InGa3BP5 (R3m) by GW (G0W0@r2SCAN) -> calculated VBM–CBM gap 0.9 eV
Ag2AuCu5 (Cmmm) by r2SCAN -> volume per atom 14 Å^3/atom
Sr2CaLaNi8 (R3m), under an applied pressure of 4 GPa by r2SCAN -> volume per atom 15 Å^3/atom
SrBiFeNbO6 (R3), under biaxial strain of -2.25% in the (0001) plane by r2SCAN -> out-of-plane strain normal to (0001) 1.827 %